Crystal & Symmetry & System & Theory & Remark & Result \\
\hline
RbScGaF7 & Amm2 & +1.2% uniaxial strain along [001] & HSE06 hybrid DFT & - & mean atomic volume 13.8 Å³ per atom \\
ordered GaSe$_{0.75}$S$_{0.25}$ & P6$_{3}$mc, #186 & at p = 4.5 GPa & rev-vdW-DF2 & - & hole conductivity effective mass (directional harmonic mean) 0.218 m₀ \\
Ga$_{4}$Al$_{3}$SbAs$_{6}$ & R3m, #160 & shear strain of +1.5% between the [11$\bar{2}$0] and [0001] directions & r2SCAN meta-GGA & - & strain energy 0.637 meV atom⁻¹; shear stress component 0.576 GPa \\
Pt$_{2}$MoS$_{4}$Se$_{2}$ & P$\bar{6}$m2, #187 & - & DFT-LDA & doubtful: it includes the strain energy of another functional's geometry & formation energy -0.18 eV/atom \\
HgZn$_{5}$STe$_{3}$Se$_{2}$ & Pm, #6 & - & PET-OMat-S (machine-learned potential) & without LO-TO splitting & highest optical phonon frequency at Γ 262 1/cm \\
Ba$_{4}$PBiS & I4mm, #107 & at p = 1 GPa & optB86b-vdW & - & calculated electronic band gap 0.55 eV \\
FeRh$_{4}$ZnCd$_{2}$ & P4/mmm, #123 & - & DFT (PBEsol) & not the ground state & B$_{0}$ 185 GPa \\
Al$_{3}$Te$_{2}$Se$_{2}$ & C2/m, #12 & +0.75% (100) biaxial strain & vdW-DF3-opt2 & - & D(E) averaged from about 0.2 eV below to about 0.2 eV above E$_{F}$ 0.229 states/eV per atom \\
Fe$_{5}$Pt$_{6}$Ni & Cmmm, #65 & - & EAM (force field) & - & G$_{Hill}$ 56.03 GPa; E$_{VRH}$ 154.5 GPa; Poisson's ratio (Voigt–Reuss–Hill average) 0.379; longitudinal acoustic velocity (polycrystalline average) 4.195 km/s; polycrystalline transverse sound velocity 1.854 km/s; Θ$_{D}$ (elastic) 266.3 K \\
CaCoRh$_{4}$P$_{2}$ & Immm, #71 & - & DFT (PBEsol) & - & mean atomic volume 14.4 Å³ per atom \\
Zn$_{5}$SnSe$_{4}$Te$_{2}$ & Pmm2, #25 & - & BLYP & doubtful: it includes the strain energy of another functional's geometry & formation energy -0.10 eV/atom \\
Li2MnSiSe4 & I-42m & +2.25% biaxial strain in the (001) plane & DFT (PBEsol) & - & hole conductivity effective mass (directional harmonic mean) 0.634 m₀; maximum site-projected spin moment 4.225 μ_B; strain energy 4.101 meV atom⁻¹; mean in-plane stress (negative in compression) 1.284 GPa \\
Nb2PdS4 & C2/m & - & DFT-LDA & - & formation energy -1.18 eV/atom \\
MgCd3S4 & R-3m & - & r2SCANh & - & calculated minimum direct energy gap 1.889 eV \\
Ga$_{3}$NAs$_{2}$ & I$\bar{4}$m2, #119 & +0.8% (001) biaxial strain & DFT-LDA & - & mean atomic volume 18.2 Å³ per atom \\
CsIrS2 (cesium iridium sulfide) & P6_3/mmc & - & BEEF-vdW & - & formation energy -0.67 eV/atom \\